## C13H10N2O6S (P-1)
r2SCAN+rVV10 results
nearest neighbours (O–S): 1.44 Å

## Ba3SrSb2O9 (P-3m1)
r2SCAN meta-GGA results
calculated least direct gap with spin-orbit coupling: 1.96 eV

## Ca2SnN2 (Cmce)
r2SCAN meta-GGA results
absorption of a small sphere in water (400 to 700 nm): 5.0 μm²/μm³
absorption of a small sphere in water (700 to 1350 nm): 11 μm²/μm³

## CoAsTe (P213)
r2SCAN meta-GGA results
electrons per atom (filled shells, Te 5s): 1.8
band centre from the valence band top (filled shells, Te 5s): -11.68 eV
electrons per atom (filled shells, Te 5p): 4.0
band centre from the valence band top (filled shells, Te 5p): -3.67 eV